Crystal	Symmetry	System	Theory	Remark	Result
TiNi2Cu	Pmmn	with the a axis shorter than b	LAK	not checked against measurements	product ρλ of resistivity and mean free path (constant mean free path, along a) 9.09 ×10⁻¹⁶ Ω m²; product ρλ of resistivity and mean free path (constant mean free path, along b) 10.3 ×10⁻¹⁶ Ω m²; product ρλ of resistivity and mean free path (constant mean free path, along c) 22.0 ×10⁻¹⁶ Ω m²; product ρλ of resistivity and mean free path (constant mean free path, averaged over directions) 11.9 ×10⁻¹⁶ Ω m²
SrPt2Cd4	P42/mnm	r2SCAN structure	LAK	-	product ρλ of resistivity and mean free path (constant mean free path, along a) 17.6 ×10⁻¹⁶ Ω m²; product ρλ of resistivity and mean free path (constant mean free path, along c) 11.9 ×10⁻¹⁶ Ω m²; product ρλ of resistivity and mean free path (constant mean free path, from the conductivity's mean over directions) 15.2 ×10⁻¹⁶ Ω m²